Calculated properties

Task: estimate the harmonic transition-state theory on r²SCAN+rVV10//rev-vdW-DF2 result for the reaction CH2CO* + O* → CHCO* + OH* on Ru(10-15) (remark: the same calculation in rev-vdW-DF2 missed its lab check on barriers; a lower path, on which other bonds change too, may exist).
Answer: log10 of the forward rate constant in s⁻¹ (200 °C, per site at unit coverages) -4.9, log10 of the forward rate constant in s⁻¹ (300 °C, per site at unit coverages) -1.7, log10 of the forward rate constant in s⁻¹ (400 °C, per site at unit coverages) 0.5 and log10 of the backward rate constant in s⁻¹ (300 °C, per site at unit coverages) -2.5

Q: What does harmonic transition-state theory on r²SCAN+rVV10//rev-vdW-DF2 give for the CH2CH* fragmentation step giving CH2* + CH* on an Mo(110) slab (remark: the same calculation in rev-vdW-DF2 missed its lab check on barriers; the barrier may be far too high, as the path may not begin at the reactant's lowest pose; only an estimate, as no saddle converged)?
A: The log10 of the forward rate constant in s⁻¹ (200 °C) is 4.4, the log10 of the forward rate constant in s⁻¹ (300 °C) is 6.0, the log10 of the forward rate constant in s⁻¹ (400 °C) is 7.1 and the log10 of the backward rate constant in s⁻¹ (300 °C, per site at unit coverages) is -0.3.